First-principles data

formula & space group & system & method & result \\
\hline
AgAuSnO2 & C2/c & - & MACE-MPA-0 (machine-learned potential) & ΔH$_{f}$ -0.66 eV/atom \\
orthorhombic NaBO$_{2}$ & Cmc2$_{1}$, #36 & -3% strain applied along the [010] axis & HSE06 & distance from Na to its farthest first-shell neighbor 2.394 Å; mean transverse strain ε$_{trans}$ 1.852 % \\